According to PBEsol, Sr3BaF8 [R-3m] ((0001) plane strained biaxially by -0.5%) has a strain normal to the (0001) plane of 0.450 %.
According to MS2, Sn2CuAg [P4mm] (remark: doubtful) has a mean Fermi velocity of 9.135 10⁵ m/s.
According to HSE06@PBE, ZnTe [F-43m] has a calculated smallest direct gap of 2.189 eV. Measurements on it find a band gap of 2.3 eV (300 K).
At the PBEsol level, normal spinel magnesium aluminum oxide shows a calculated band gap of 5.22 eV.
At the SevenNet-l3i5 (machine-learned potential) level, zirconium titanate [P21/m] ((100) plane strained biaxially by -1.5%) shows an energy relative to the unstrained cell of 4.660 meV/atom and a mean in-plane stress, positive in tension of -4.501 GPa.
At the PET-OMAD-S (machine-learned potential) level, W3Ti3Nb2N8 [P3m1] shows a volume of 10.0 Å³/atom.
According to HSE06, WMoSSe3 [P3m1] has a calculated band gap of 1.24 eV.
According to MACE-MPA-0 (machine-learned potential), Ga3InAl2N3As3 [P31m] has a volume of 17.1 Å³/atom.
According to PBEsol, HgZnSeTe [P3m1] has a volume of 28.3 Å³/atom.
At the r2SCAN level, RbO [Immm] shows a lowest optical phonon at the zone centre (negative if imaginary) of 91.26 cm⁻¹.
At the r2SCAN level, GaAuSeTe [P4mm] shows a formation energy of -0.04 eV/atom.
According to HSE06@PBE, an ultrathin sheet of SnBa3O4 (+1% uniaxial strain along the shortest lattice vector) (remark: doubtful) has an ionization energy of 4.19 eV.